Simulation summary

Na5F4Br in I4/m by r²SCAN => electron effective mass 0.49 m_e
ZrPdCu4 in F-43m by HSE => calculated band gap 0.0 eV
Cu3Zn in P-6m2 by optB86b-vdW => formation energy 0.0 eV/atom [observed: Cu3Zn (phase not stated): formation enthalpy = -30.1 kJ/mol (298 K)]
WPtAg in P4/nmm by HSEsol => volume 16 Å³/atom